First-principles data

* V3CP (Cmcm): DFT-r2SCAN total magnetic moment per atom 0.0 μB per atom
* 1T-CrSe2: PBEsol+DMFT at 600 K with a fixed double counting smaller of the magnetic-ion shares of the valence and conduction band edge states in DMFT, taken as 0 when no gap exists or a wide band sets it 0.00 %
* AgMgGaSe3 (Cm): AFQMC on cohesion (against r2SCAN+rVV10) AFQMC correction to E_coh -0.09 eV per atom
* Sr2Cu2CoO2S2 (I4/mmm): DFT-r2SCAN compression modulus 90 GPa